- the gas-phase oxidative addition Rh(C2H4)(acac) + HF → RhH(C2H4)(acac)F, acac: acetylacetonate: ωB97X-D3(BJ) (remark: a species has a lower, rearranged form) F–H distance in the product (broken bond) 2.57 Å, Mayer bond order between the formerly bonded F and H atoms in the product 0.00, newly formed Rh–F bond distance in the product 1.93 Å, MBO of the newly formed Rh–F bond in the product 0.69, newly formed Rh–H bond distance in the product 1.48 Å, MBO of the newly formed Rh–H bond in the product 0.95
- vapor-phase conversion of Rh(CH2CHCH2)(CO) into RhH(CH2CHCH2)F(CO) via HF oxidative addition: ωB97X-D3(BJ) F–H distance in the product (broken bond) 2.70 Å, Mayer bond order between the formerly bonded F and H atoms in the product 0.00, newly formed Rh–F bond distance in the product 1.98 Å, MBO of the newly formed Rh–F bond in the product 0.62, newly formed Rh–H bond distance in the product 1.49 Å, MBO of the newly formed Rh–H bond in the product 0.95
- transition state of the gas-phase oxidative addition Rh(EtCp) + HF → RhH(EtCp)F, singlet pathway: ωB97X-D3(BJ) breaking fluorine–hydrogen bond distance 1.18 Å, Mayer bond index of the breaking F···H bond 0.46, length of the forming Rh–F bond 2.16 Å, MBO(Rh···F) for the bond being formed 0.29, length of the forming Rh–H bond 1.66 Å, MBO(Rh···H) for the bond being formed 0.50
- transition state of the gas-phase oxidative addition Ru(dmbd)(CO)2 + HF → RuH(dmbd)F(CO)2, singlet path; dmbd: 2,3-dimethylbutadiene: ωB97X-D3(BJ) breaking fluorine–hydrogen bond distance 1.43 Å, Mayer bond index of the breaking F···H bond 0.24, length of the forming Ru–F bond 2.15 Å, MBO(Ru···F) for the bond being formed 0.45, length of the forming Ru–H bond 1.60 Å, MBO(Ru···H) for the bond being formed 0.60
- gas-phase abstraction Ni(tmeda)Cl2 + F → Ni(CH3N(CH3)CH2CHN(CH3)CH3)Cl2 + HF, tmeda: tetramethylethylenediamine: ωB97X-D3(BJ) d(F–H) of the new bond in the second product 0.93 Å, Mayer bond order (MBO) of the newly formed F–H bond in the second product 0.97, q_Hirshfeld(F) in product 2 -0.22 e